crystal  case  functional  shortest nonbonded distance from adsorbate Ru to surface Cl [Å]
RuCp2 adsorbed on chlorinated α-Al2O3(0001), with 5.1 terminal Cl and 5.1 bridging OH per nm²  molecular adsorption, coverage 0.73 nm⁻²  r2SCAN+rVV10  3.99